DFT results

Task: estimate the r2SCAN+D4+SOC result for Sb substituting for Te (next to 4 Hg) in Hg2ZnTe3 (space group I-4m2) (1 in 15) (remark: doubtful: it includes the strain energy of another functional's geometry).
Answer: substitution energy 0.90 eV